Simulation summary

| crystal | case | functional | remark | result |
|---|---|---|---|---|
| bond scission in CHC* yielding C2* + H* on Si-terminated HfSi(210) (axes chosen so that b < c < a) | - | optB88-vdW//rev-vdW-DF2 | not checked against measurements | ΔE of reaction with adsorbates at infinite separation 0.20 eV |
| gaseous VBr3⁻ | quartet, anion of: vanadium tribromide | ωB97X-D3(BJ) | - | Hirshfeld partial charge on vanadium 0.14 e; q_Hirshfeld per Br atom -0.38 e; Hirshfeld spin population on the V atom 2.82; Hirshfeld spin population on each Br atom 0.06 |
| the gas-phase reaction BMe2(OEt) → BMe(OEt) + Me | - | a collision-limit estimate on ωB97M-V//PBE0-D3(BJ) | not checked against measurements | common logarithm of an upper bound on the high-pressure-limit rate constant in s⁻¹ at 200 °C -29.2; common logarithm of an upper bound on the high-pressure-limit rate constant in s⁻¹ at 300 °C -20.8; common logarithm of an upper bound on the high-pressure-limit rate constant in s⁻¹ at 400 °C -14.9 |
| 3C-SiC | point defect Cu_i, defect charge +1, concentration 1e20 cm⁻³, carrier-phonon scattering not included | HSE06 (partly with r²SCAN force constants) + T-matrix and Boltzmann transport | the same calculation in r2SCAN missed its lab check on dopants that give free carriers; the defect's scattering is probably a little low | mean phonon relaxation rate due to defect scattering at 2 THz 0.58 ns⁻¹; mean phonon relaxation rate due to defect scattering at 3 THz 5.4 ns⁻¹; mean phonon relaxation rate due to defect scattering at 4 THz 59 ns⁻¹; mean phonon relaxation rate due to defect scattering at 6 THz 140 ns⁻¹; mean phonon relaxation rate due to defect scattering at 8 THz 67 ns⁻¹; mean phonon relaxation rate due to defect scattering at 12 THz 79 ns⁻¹ |
| amorphous ternary oxide containing gallium and zinc in a mole ratio of 1 to 5 | O atom (bonded to 1 Ga and 3 Zn at 1.86 to 2.10 Å), quenched sample no. 2, free of defects | LAK on r²SCAN geometries | such values missed their lab check; a learned potential made the glass | electric quadrupole coupling constant C_Q of the O-17 nucleus -3.72 MHz |
| monolayer SnTe (SnS type) | at +4% strain along the zigzag axis with the other axis held, in a form with no polar shift, on the polar form's lattice | r²SCAN+rVV10 | not checked against measurements | energy referenced to the polar state 27.10 meV per 4-atom cell |
| cleavage of a bond to H in SiH2N(C(CH3)(NCH3))(CH3)* forming SiHN(C(CH3)(NCH3))(CH3)* and H* on ruthenium (10-15) | - | harmonic transition-state theory on optB88-vdW//rev-vdW-DF2 | the same calculation in rev-vdW-DF2 missed its lab check on barriers | log10(kf/s⁻¹) at 200 °C 12.9; log10(kf/s⁻¹) at 300 °C 13.1; log10(kf/s⁻¹) at 400 °C 13.1; log10 kb (s⁻¹ per site, unit coverages) at 300 °C 7.8 |
| the reaction CHCCH* → CHC* + CH* on Ni/Si-terminated NiSi(111) | - | optB88-vdW//rev-vdW-DF2 | the same calculation in rev-vdW-DF2 missed its lab check; the barrier may be too low, as DFT didn't follow the whole path | ETS − EIS, with the adsorbed reactant as initial state 1.88 eV |
| SiO2 on a Si(001) substrate | Si dangling bond (backed by three Si, a centre of the Pb family) near the interface, 1.0 Å from interface 1 on the Si side | HSE06 | one site in one model; this method failed its lab check | Fermi energy relative to the Si VBM at which charge states 0 and -1 are equally stable 0.77 eV; Ec − E(0/-1), Si 0.35 eV; (0/-1) charge transition level above the a-SiO2 VBM 4.37 eV; energy from the 0/-1 transition level up to the amorphous SiO2 CBM 3.10 eV |
| clean (100)-oriented TiN surface | surface Ti atom (bonded to 5 N, and to C of the adsorbate; level with the adsorbate-free surface's top heavy atom) beside intact adsorbed acetylacetone (enol), coverage 0.86 × 10¹⁴ cm⁻² | PBEsol ΔSCF on r²SCAN+rVV10 geometries | its lab check passed, but had no case like this; its calibration, in a metal, may not carry over | Ti 2p3/2 binding energy (referenced to the Fermi level, calibrated to one measured line) 454.87 eV |
| vacuum-separated ZrO2 (100) slab containing 8 cation planes and constructed from the tetragonal structure (space group P42/nmc) | indexing cell 3.6 Å × 3.6 Å × 5.2 Å, H2O uptake of 4 per 37 Å² per side | r²SCAN+rVV10 | not checked against measurements | effective coordination number (ECoN) of cation layer 1, counted from the surface (average of the two surfaces) 6.0; effective coordination number (ECoN) of cation layer 2, counted from the surface (average of the two surfaces) 6.95; effective coordination number (ECoN) of cation layer 3, counted from the surface (average of the two surfaces) 6.7; effective coordination number (ECoN) of cation layer 4, counted from the surface (average of the two surfaces) 6.7 |
| CH3CCHC adsorbed on the Co (0001) facet | - | rev-vdW-DF2 | - | shortest adsorbate-to-substrate C–Co bond distance 1.83 Å; longest C–C bond in the adsorbed species 1.52 Å; maximum C-H bond length within the adsorbate 1.12 Å |